Compound; Space group; Case; Functional; Remark; Result
HF2⁻ + NH4⁺ cleavage of the B-O bond, borosilicate glass cluster model B(OH)F-OSi(OH)3, in water; -; associative reaction path, 1 M etchant as a preformed complex, 3 added explicit waters; LC-ωPBE-D3(BJ)/SMD//B3LYP-D4; this method missed its lab check; "reactant-complex free energy at 25 °C, referenced to the free reactants 6.4 kJ mol⁻¹; G(TS1) − G(separated reactants) for B–F formation at 25 °C 25.4 kJ mol⁻¹; Gibbs energy change from the separated reactants to the first intermediate (adduct) at 25 °C -22.8 kJ mol⁻¹; ΔG(separated reactants → TS2) at 25 °C (H transfer) 7.4 kJ mol⁻¹; ΔG(separated reactants → adduct Int2) at 25 °C 6.2 kJ mol⁻¹; Gibbs free energy change from the separated reactants to the product complex at 25 °C -34.7 kJ mol⁻¹"
O adsorbed on clean Nb(110), coverage 13.0 nm⁻²; -; reaction 1/2 O2(g) → O(surface), 0.92 nm² surface cell; rev-vdW-DF2//r2SCAN+rVV10; r2SCAN+rVV10 missed its lab check; "mean reaction energy between zero coverage and this coverage -4.56 eV; mean energy change of the reaction on going from 9.8 nm⁻² to this coverage -4.02 eV"
hydroxylated bixbyite Y2O3(111), with 3.1 bridging OH per nm²; -; reaction OH* + MeOH → OMe* + H2O (surface group's replacement), 1.94 nm² cell; r2SCAN+rVV10; so low a frequency is only rough; saddle-point imaginary-mode frequency (lower bound) 94 cm⁻¹
TiCl4* dissociation to TiCl3* + Cl* over I-precovered (5.9 nm⁻²), Si-terminated C54-TiSi2(111); -; surface cell area 1.36 nm²; harmonic transition-state theory on r2SCAN+rVV10//rev-vdW-DF2; "the same calculation in rev-vdW-DF2 missed its lab check on clean surfaces' barriers; the layer has a lower arrangement that the search missed; any barrier to entering the layer is left out; only an estimate, as no saddle converged; may be too fast, as any rise to the separated fragments isn't counted"; log10(sr) at 300 °C, with sr the reactive sticking coefficient without blocking by the layer -5.5
gallium antimonide; F-43m; uniaxial tension along [111] superimposed on a constant hydrostatic pressure of 8 GPa, other stress components relaxed, stress and strain relative to the hydrostatic state; r2SCAN; -; minimum eigenvalue of the acoustic tensor at 17.5% tensile strain 6.0 GPa
zirconium diboride; P6/mmm; vacancy-assisted Ag migration, substitutional on the Zr site, paired with V_Zr; r2SCAN; -; "q_Bader(Ag) at the transition state 0.01 e; μ(Ag) at the transition state 0 μB; saddle-point relaxation volume 3.3 Å³; closest Ag-B contact in the saddle-point configuration 2.33 Å; closest Ag-Zr contact in the saddle-point configuration 2.71 Å"
α-cristobalite SiO2(101) surface with 4.9 single silanol groups per nm²; -; band of the antisymmetric C-H stretch of CH3 bonded to Si (4 modes per cell) at the reacting site after the step O-H* + SiMe3(NC4H8) → O-SiMe2(NC4H8)* + CH4, cell area 1.6 nm²; r2SCAN+rVV10; "such values missed their lab check in r2SCAN+rVV10; the product may have lower forms"; "harmonic wavenumber of the lowest mode in the band 3097 cm⁻¹; harmonic vibrational frequency of the band's highest mode 3106 cm⁻¹"
hexagonal La2O3; P-3m1; N on O's site next to Si on La's site, charge -1, spin 1/2, on the O site with 4 La at a mean 2.39 Å, about C1 symmetry, nucleus: Si with 3 O at 1.67 to 1.71 Å, 1 N at 1.70 Å and 1 La at 3.16 Å, part of the defect, 3.92 Å from the atom with the most spin; r2SCAN on HSE06 geometries; "this charge is never the stable one; the cell is far too small for this state; the isotropic part lacks core polarization"; "isotropic part of the ²⁹Si hyperfine tensor -13.9 MHz; A_dip(²⁹Si) (A∥ = A_iso + 2A_dip) -0.43 MHz"
amorphous InGaZnO4 of low density (5.53 g/cm³); -; "O atom (neighbours Ga at 1.77 Å (which has 3 O), In at 2.18 Å (5 O), In at 2.21 Å (5 O); 2.66 Å from the defect) at an O vacancy (charge +2; the missing O was bonded to 1 In, 1 Ga and 2 Zn; nearest metals Ga at 2.4 Å, In at 2.5 Å, Zn at 2.5 Å, Zn at 2.8 Å and Ga at 3.2 Å), 1 eV broadening, energy scale calibrated to ZnO's measured peak"; r2SCAN with half a core hole; "not checked against measurements; a learned potential made the glass"; "O K-edge XANES peak height (absolute cross section, peak 1 of 4) 1.21 Mb; O K-edge absorption cross section at the 2nd of 4 peaks 0.95 Mb; O K-edge absorption cross section at the 3rd of 4 peaks 0.74 Mb; cross section at the 4th of 4 maxima in the O K-edge XANES 0.44 Mb"
MoOF4 adsorbed on Mo(110) precovered with 14.3 Al per nm²; -; 1.12 nm² cell; rev-vdW-DF2; "an adsorbed state may be short-lived; it may split as it lands"; "nearest surface Al distance from adsorbate Mo 2.53 Å; nearest surface Al distance from adsorbate F 1.80 Å; nearest surface Al distance from adsorbate O 1.81 Å; r_max(Mo–F), adsorbate-internal bonds 2.32 Å; length of the Mo–O bond in the adsorbed state 2.00 Å"
indium aluminum nitride InAl7N8; Cm; In-site Mn (Mn_In), alloy with ordered site occupancies; r2SCAN; -; "number of unpaired spins in charge state +2 2; number of unpaired spins in charge state +1 3; number of unpaired spins in charge state 0 4; number of unpaired spins in charge state -1 5; local magnetic moment on the Mn atom in charge state +2, within its PAW sphere 1.98 μB; local magnetic moment on the Mn atom in charge state +1, within its PAW sphere 2.81 μB"
a-In-Zn-O (cation ratio In:Zn = 1:1); -; "O atom (bonded to 1 In and 2 Zn; 2.87 Å from the defect) at interstitial H (charge +1; as a hydroxyl; nearest metals In at 2.4 Å, Zn at 2.4 Å, In at 2.7 Å, Zn at 2.7 Å and In at 2.7 Å)"; r2SCAN; "such values missed their lab check; a learned potential made the glass; the sign means little, as η is near 1"; "¹⁷O quadrupolar coupling constant C_Q 3.80 MHz; η (EFG) 0.98"